DFT results

## TaWSe3Te (P-6m2), neutral Ta vacancy, supercell size: 36 atoms, reference: pure elements
PET-OMat-S (machine-learned potential) results
remark: doubtful: it includes the strain energy of another functional's geometry
defect formation energy: 2.38 eV

## GeGa4Se7 (Pc), neutral Ge vacancy, supercell size: 48 atoms, reference: pure elements
LDA results
remark: doubtful: it includes the strain energy of another functional's geometry
defect formation energy: 2.04 eV

## In3Ga2AlSb6 (P2), neutral In vacancy (site 1 of 2), 24-atom cell, from the pure elements
r²SCAN results
defect formation energy: 2.66 eV

## Al8Ge (I4/mmm), neutral Ge on the Al site (next to 11 Al and 1 Ge), supercell of 27 atoms, under germanium-rich conditions
r²SCAN results
defect formation energy: 0.68 eV

## Ti6ZnSn (Pm-3), neutral Sn vacancy, 32-atom cell, from the pure elements
r²SCAN results
defect formation energy: 3.87 eV

## Hf2Zr5NbN8 (P2/m), neutral N vacancy (next to 2 Hf and 4 Zr), supercell size: 32 atoms, reference: pure elements
r²SCAN results
remark: doubtful
defect formation energy: 3.64 eV

## Pd2Sn4Sb (R-3m), neutral Sn on the Sb site, supercell size: 28 atoms, reference: pure elements
PBEsol results
defect formation energy: -0.20 eV

## TaNi5 (F-43m), neutral Ni-on-Ta antisite, 24-atom cell, Ni-rich
r²SCAN results
remark: doubtful
defect formation energy: 1.99 eV